First-principles data

tetragonal ScZr11N16 in P-4 / DFT-r2SCAN / bulk modulus B0 213 GPa
(010)-oriented monoclinic La2BN3 surface in P2_1/c / DFT-r2SCAN / surface energy σ 0.88 J m⁻²